Simulation summary

C15H9Cl2NO3 (No. 2) | r²SCAN+rVV10 | energy spacing of the two uppermost valence bands: 0.08 eV
GaSbO4 (I41md) | DFT-r2SCAN | energy spacing of the two uppermost valence bands: 0.53 eV